M-phase (P21/c) ZrO2 (001) film with 6 layers of metal ions and vacuum on both sides, Y-doped on Zr sites in a 2×1 cell, 2 Y and 1 O vacancy per 54 Å² cell, bare, dopants in the outermost cation layer by r2SCAN on r2SCAN+rVV10 geometries (remark: not checked against measurements) -> dissolution energy of bixbyite Y2O3 with displaced host cations forming monoclinic ZrO2 -0.002 eV per Y, Δ(E_vac,near − E_vac,far) on doping (faces near to and far from the dopants) -1.19 eV
M-phase (P21/c) Hf0.5Zr0.5O2 (-111) film with 6 layers of metal ions and vacuum on both sides, Hf and Zr in alternate planes, 2×1 cell, bare, doped with 2 Y for Hf and 1 O vacancy per 88 Å² cell, dopants in the outermost cation layer by r2SCAN on r2SCAN+rVV10 geometries (remark: not checked against measurements) -> dissolution energy of bixbyite Y2O3 with displaced host cations forming monoclinic HfO2 -0.383 eV per Y, Δ(E_vac,near − E_vac,far) on doping (faces near to and far from the dopants) -0.53 eV